- Ti3NbCoAl5 (P4mm): r2SCAN meta-GGA V/N 15.2 Å³/atom
- NiAgCu6 (Pmm2), (010) plane strained biaxially by +1%: SG4 DOS near EF (about ±0.2 eV) 0.405 states/eV per atom